Calculations on a pair made of fluorine replacing oxygen and a vacant zinc site in wurtzite OZn (charge 0, spin 1/2, about C1 symmetry, nucleus: Zn with 4 O at 1.94 to 2.00 Å, 2.0 Å from the atom with the most spin, the lower in isotropic coupling's size of 2 such) with PBEsol on HSE06 geometries (remark: the isotropic part lacks core polarization) yield an a_iso(⁶⁷Zn) of -13.1 MHz and an axial component (A∥ − A_iso)/2 of the ⁶⁷Zn hyperfine tensor of -1.68 MHz.

Calculations on a vacancy of Ga next to interstitial H in InGaZnO4 [P2/m] (Ga and Zn ordered in rows, charge -1, spin 1/2, about C1 symmetry, nucleus: Zn with 4 O at 1.91 to 2.00 Å, 2.3 Å from the atom with the most spin) with DD-PBE0 on HSE06 geometries (remark: this charge is never the stable one; the isotropic part lacks core polarization) yield an a_iso(⁶⁷Zn) of -29.4 MHz and an axial component (A∥ − A_iso)/2 of the ⁶⁷Zn hyperfine tensor of 3.60 MHz.

Calculations on a pair made of a substitutional zinc dopant and iron at an interstitial site in Si-I (charge 0, spin 2, about Cs symmetry, nucleus: Zn with 4 Si at 2.29 to 2.48 Å and 1 Fe at 2.41 Å, part of the defect, 2.41 Å from the atom with the most spin) with DD-PBE0 on HSE06 geometries (remark: the isotropic part lacks core polarization) yield an a_iso(⁶⁷Zn) of -2.48 MHz and an axial component (A∥ − A_iso)/2 of the ⁶⁷Zn hyperfine tensor of -0.98 MHz.